Computed values

| Compound | Symmetry | Case | Theory | Remark | Lowest stable charge state [e] |
|---|---|---|---|---|---|
| cubic Y2O3 | Ia-3 | interstitial Pt | DD-RSH-CAM | a further charge may be stable; a lower state may be missing; the carriers may be the host's own; a charge may not be stable; this method missed its lab check | -3 |
| ZnTe | F-43m | Si on Zn's site | r2SCAN+rVV10 with HSE06 band edges | a charge may not be stable | -2 |
| 3R-MoS2 | R3m | Sn on S's site, on the 3a site with 3 Mo neighbours at a mean 2.40 Å | DD-RSH-CAM | - | -2 |
| rhombohedral yttrium oxide fluoride | #166 | interstitial Si | r2SCAN with HSE06 band edges | a lower state may be missing; a further charge may be stable | -2 |
| B-Nb2O5 | C2/c | Cr on Nb's site | DD-RSH-CAM | a charge may not be stable; this method missed its lab check | -3 |
| AlN (aluminium nitride) | - | Ru substitutional on Al | r2SCAN with HSE06 band edges | a charge may not be stable | -3 |
| 4H-SiC | P63mc | Y on C's site, on the 2a site with 4 Si neighbours at a mean 1.89 Å | DD-RSH-CAM | a further charge may be stable; this method missed its lab check | -1 |
| CuAu-I Ga0.5Al0.5As | - | interstitial Si, ordered alloy | DD-RSH-CAM | a further charge may be stable; a lower state may be missing; this method missed its lab check | 0.00 |
| anatase TiO2 | I41/amd | Rh on Ti's site | HSE06 | a further charge may be stable | -1 |
| monoclinic ordered In0.125Al0.875N | #8 | Sb substitutional on In, ordered alloy | HSE06 | a charge may not be stable | -1 |
| β-gallia | - | Br substitutional on O, Wyckoff letter i, multiplicity 4, bonded to 3 Ga, mean bond length 1.91 Å | DD-RSH-CAM | a further charge may be stable; this method missed its lab check | 0.00 |
| orthorhombic ordered Hf0.5Zr0.5O2 | #65 | Y substitutional on Hf | HSE06 | a lower state may be missing; a further charge may be stable; not checked against measurements | -1 |
| monoclinic zirconium oxide | #14 | Ce substitutional on Zr | HSE06 | not checked against measurements | -1 |
| diamond (carbon) | - | interstitial W | DD-RSH-CAM | a lower state may be missing; this method missed its lab check | -1 |
| CdI2-type hafnium disulphide | - | Sn substitutional on Hf | r2SCAN+rVV10 with HSE06 band edges | a charge may not be stable | -2 |
| h-BN | P63/mmc | Gd on B's site | DD-RSH-CAM | - | -1 |